DFT results

WC gives PdNiSi₄ (#166) a density of states within about 0.2 eV of the Fermi level of 0.337 states/eV per atom.
r2SCAN predicts that LaCuGe₂Si (#107) has a formation energy of -0.44 eV per atom.